| Compound | Space group | Case | Functional | Remark | Result |
|---|---|---|---|---|---|
| orthorhombic Cr2Zn2CoNi | Amm2 | - | DFT (LDA) | - | average DOS within approximately ±0.2 eV of the Fermi level 0.513 states/eV per atom |
| Ca2Pd2Sn3Ge | Cm | - | DFT-PBEsol | - | average DOS within approximately ±0.2 eV of the Fermi level 0.359 states/eV per atom |
| orthorhombic ordered Ti0.75Hf0.25C | Cmmm | - | OFR2 | - | average DOS within approximately ±0.2 eV of the Fermi level 0.143 states/eV per atom |
| BaSrCrSnO6 | F-43m | - | DFT-PBEsol | - | average DOS within approximately ±0.2 eV of the Fermi level 0.486 states/eV per atom; degree of spin polarisation around E_F 100 %; highest spin moment of any atom 1.904 μB |
| TaNi2 | Fd-3m | - | WC | - | average DOS within approximately ±0.2 eV of the Fermi level 1.419 states/eV per atom |
| rhombohedral Fe3CoSi4 | R3 | - | DFT-PBEsol | - | average DOS within approximately ±0.2 eV of the Fermi level 0.804 states/eV per atom; degree of spin polarisation around E_F 13.43 %; highest spin moment of any atom 0.496 μB |
| orthorhombic Ti4CoCu3 | Pmm2 | - | MGGAC | - | average DOS within approximately ±0.2 eV of the Fermi level 0.697 states/eV per atom |
| VSCl | C2/m | -1.6% uniaxial strain along [010] | r2SCAN-L | doubtful: the average over energy may be far from the value at the Fermi level itself, and can even change the other way | average DOS within approximately ±0.2 eV of the Fermi level 0.678 states/eV per atom |
| monoclinic Mo4WAl | C2/m | (001) plane strained biaxially by +1% | HSEsol+SOC | - | average DOS within approximately ±0.2 eV of the Fermi level 0.406 states/eV per atom |
| orthorhombic RuPt2NiAl4 | Cmmm | - | MS2 | - | average DOS within approximately ±0.2 eV of the Fermi level 0.325 states/eV per atom |
| triclinic Zn2In2GaGe | P1 | - | DFT-PBEsol | - | average DOS within approximately ±0.2 eV of the Fermi level 0.326 states/eV per atom |
| cubic Ag3Zn | Fm-3m | - | DFT-HSE06 | - | average DOS within approximately ±0.2 eV of the Fermi level 0.237 states/eV per atom; Fermi velocity averaged over the Fermi surface 15.79 10⁵ m/s |
| hexagonal RbHfBr3 | P6_3/mmc | - | DFT-r2SCAN | - | average DOS within approximately ±0.2 eV of the Fermi level 0.415 states/eV per atom |
| trigonal WPt2S4Se2 | P3m1 | - | vdW-DF-cx | - | average DOS within approximately ±0.2 eV of the Fermi level 0.125 states/eV per atom |
| tetragonal Co2Pd2Cu | I4mm | - | DFT-HSE06 | - | average DOS within approximately ±0.2 eV of the Fermi level 0.352 states/eV per atom; degree of spin polarisation around E_F -28.04 %; highest spin moment of any atom 2.266 μB |
| Co3Ni4 | I4/mmm | - | DFT-PBEsol | - | average DOS within approximately ±0.2 eV of the Fermi level 1.089 states/eV per atom; degree of spin polarisation around E_F -71.82 %; highest spin moment of any atom 1.657 μB |
| tetragonal IrPd2 | I4/mmm | same cell size and shape as CoPd2 | DFT (LDA) | - | average DOS within approximately ±0.2 eV of the Fermi level 1.600 states/eV per atom; Fermi velocity averaged over the Fermi surface 3.545 10⁵ m/s |
| VIr4Pd3 | I4/mmm | - | BLYP | - | average DOS within approximately ±0.2 eV of the Fermi level 0.924 states/eV per atom |
| monoclinic ordered Ga2S2Se0.5Te0.5 | C2/m | pressure: 3 GPa | DFT (LDA) | - | average DOS within approximately ±0.2 eV of the Fermi level 0.412 states/eV per atom |
| Ca2Cu3AlSn4 | P-4m2 | on the lattice of Ca2Cu3AlGe4 | DFT-PBEsol | - | average DOS within approximately ±0.2 eV of the Fermi level 0.189 states/eV per atom |
| rhombohedral AgAl4 | R-3m | -3.6% strain applied along the [1-100] axis | vdW-DF3-opt2 | - | average DOS within approximately ±0.2 eV of the Fermi level 0.308 states/eV per atom |
| Ti2CoPtSi2 | R3m | - | vdW-DF-cx | - | average DOS within approximately ±0.2 eV of the Fermi level 0.640 states/eV per atom |
| Sr2Cr2O5 | Pmmm | spins alternating (001) planes | DFT (LDA) | doubtful | average DOS within approximately ±0.2 eV of the Fermi level 0.492 states/eV per atom; degree of spin polarisation around E_F -27.43 %; highest spin moment of any atom 2.308 μB |
| tetragonal La2Ir3RhGe4 | P-4m2 | pressure: 10 GPa | BLYP | doubtful: the k-mesh, or the interpolation on it, may be too coarse | average DOS within approximately ±0.2 eV of the Fermi level 0.546 states/eV per atom |